rhombohedral barium titanium sulfide BaTi4S8 (R-3m, rhombohedral) by LDA -> density of states N(E) averaged over approximately E_F ± 0.4 eV 0.542 states/eV per atom
CaSb3 (C2/m), neutral O interstitial, 32-atom cell by PBEsol -> density of states N(E) averaged over approximately E_F ± 0.4 eV 0.291 states/eV per atom
W2CoNi4Cu (P4/mmm) by BEEF-vdW -> density of states N(E) averaged over approximately E_F ± 0.4 eV 1.585 states/eV per atom
tetragonal intermetallic MgMoPt6 (P4/mmm, tetragonal), Mo_Pt^{×} (next to 4 Mg and 8 Pt), 32-atom cell by HSE06 -> density of states N(E) averaged over approximately E_F ± 0.4 eV 0.543 states/eV per atom